First-principles data

Q: What does optB88-vdW give for the (11-20) surface of ZnLiNaTe2 in P3m1, No. 156 (slab thickness = 8.8 Å)?
A: The computed Eg (direct) is 1.781 eV.

Q: What does hybrid DFT (HSE06) give for the (010) surface of K2Cd3SnP4 in Cm (8.6 Å film)?
A: The computed Eg (direct) is 1.150 eV.

Task: estimate the WC result for Tl2TeCl2Br4 in C2/m, No. 12.
Answer: computed Eg (direct) 2.482 eV

Task: estimate the DFT (PBEsol) result for the (010) surface of ordered Cd0.6Hg0.4S in Imm2, No. 44 (slab thickness = 10.3 Å).
Answer: computed Eg (direct) 1.200 eV

Task: estimate the r2SCAN+D3(BJ)-ATM result for the (001) surface of BiRhSe in P213, No. 198 (slab thickness = 12.6 Å).
Answer: computed Eg (direct) 0.302 eV

Task: estimate the DFT (LDA) result for the (11-20) surface of Sr3SSe2 in P-3m1, No. 164 (slab thickness = 8.7 Å).
Answer: computed Eg (direct) 2.129 eV

Q: What does HSE03 give for a sheet of Lu2PbCl2 in R-3m (2 layers) (remark: doubtful: the gap is so narrow that the bands may be crossed or inverted)?
A: The computed Eg (direct) is 0.907 eV.

When TlBr (CsCl structure, Pm-3m) is measured, the smallest direct gap is 3.02 eV (4.2 K, X6+ to X6-).
Q: What does TM give for orthorhombic TlBr?
A: The computed Eg (direct) is 2.106 eV.

Task: estimate the SG4 result for the (010) surface of Ti2GeO6 in C2/c, No. 15 (slab thickness = 12.3 Å).
Answer: computed Eg (direct) 3.132 eV

Q: What does DFT (LDA) give for the (010) surface of Al2Si2O7 in C2/m, No. 12 (slab thickness = 12.2 Å)?
A: The computed Eg (direct) is 4.870 eV.

Task: estimate the HISS result for CoCl3 in P-31m, No. 162.
Answer: computed Eg (direct) 3.971 eV

Q: What does HSE12s give for a free-standing 2D crystal of Pt3SnS8 in P2/m, No. 10 (2 monolayers)?
A: The computed Eg (direct) is 2.342 eV.

Q: What does DFT (PBEsol) give for ordered Cd0.25Zn0.75S0.5Se0.5 in Cm, No. 8?
A: The computed Eg (direct) is 1.242 eV.

Q: What does HSE12 give for Lu2O2Se in P-3m1?
A: The computed Eg (direct) is 3.446 eV.

Q: What does HSE06+D3(BJ) give for a sheet of ScTeI in P3m1 (1 layer)?
A: The computed Eg (direct) is 2.778 eV.

Experiment gives bulk MoBaO4 (scheelite, I41/a) an optical gap of 4.5 eV (powder, ball-milled 5 h at 500 rpm, crystallite size 24 nm, UV-Vis absorption).
Task: estimate the HISS result for the (001) surface of scheelite-type MoBaO4 (slab thickness = 12.6 Å).
Answer: computed Eg (direct) 6.354 eV

Task: estimate the hybrid DFT (HSE06) result for the (010) surface of ordered Cd0.8Zn0.2S0.8Se0.2 in Imm2, No. 44 (slab thickness = 8.1 Å).
Answer: computed Eg (direct) 2.466 eV

Q: What does DFT (PBEsol) give for TiAuAl in F-43m?
A: The computed Eg (direct) is 0.769 eV.

Q: What does DFT (PBEsol) give for the (001) surface of scheelite NbLuO4 in I41/a, No. 88 (slab thickness = 8.1 Å)?
A: The computed Eg (direct) is 3.719 eV.

Task: estimate the hybrid DFT (HSE06) result for the (010) surface of Mg2CaS3 in Immm, No. 71 (slab thickness = 10.8 Å).
Answer: computed Eg (direct) 4.149 eV

Task: estimate the hybrid DFT (HSE06) result for the (11-20) surface of Zn2CdS2Te in P3m1, No. 156 (slab thickness = 10.2 Å).
Answer: computed Eg (direct) 2.207 eV

Task: estimate the hybrid DFT (HSE06) result for the (101) surface of ZrMgN2 in I41/amd, No. 141 (slab thickness = 4.0 Å) (remark: doubtful).
Answer: computed Eg (direct) 2.796 eV

Q: What does HISS give for a free-standing 2D crystal of InSbTe3 in Pnma, No. 62 (2 monolayers)?
A: The computed Eg (direct) is 1.530 eV and the reciprocal of the direction-averaged inverse hole effective mass is 0.365 m_0.

Task: estimate the HLE17 result for the (010) surface of ZnBeTe2 in Pna21, No. 33 (slab thickness = 12.4 Å).
Answer: computed Eg (direct) 3.154 eV

Q: What does HSEsol give for the (110) surface of ordered Ge0.4Si0.6 in C2/c, No. 15 (d_slab = 4.7 Å, hydrogen termination)?
A: The computed Eg (direct) is 3.690 eV.

Q: What does HISS give for AlGa4N3P2 in C2, No. 5?
A: The computed Eg (direct) is 3.018 eV and the reciprocal of the direction-averaged inverse hole effective mass is 0.489 m_0.

Q: What does rVV10 give for a free-standing 2D crystal of HfSe3 in P21/m, No. 11 (1-layer)?
A: The computed Eg (direct) is 0.692 eV.

Q: What does r2SCAN+D3(BJ)-ATM give for a free-standing 2D crystal of ordered In0.5Ga0.5S0.5Se0.5 in P3m1, No. 156 (4 monolayers)?
A: The computed Eg (direct) is 1.247 eV.

Q: What does HSE03 give for the (010) surface of CaSn2Te3 in Immm (9.4 Å film)?
A: The computed Eg (direct) is 1.090 eV.

Q: What does hybrid DFT (HSE06) give for the (100) surface of GaInBSb3 in Imm2, No. 44 (slab thickness = 8.3 Å) (remark: doubtful)?
A: The computed Eg (direct) is 0.343 eV.

Q: What does HSE12s give for a (001) surface slab of ordered Cd0.5Hg0.5Te (around 12 Å in thickness, indices relative to the ordered structure's axes, outermost Te exchanged for S)?
A: The computed Eg (direct) is 1.215 eV.

Task: estimate the DFT (LDA) result for the (10-10) surface of ZnCdMgSe3 in P63mc, No. 186 (slab thickness = 3.6 Å).
Answer: computed Eg (direct) 2.308 eV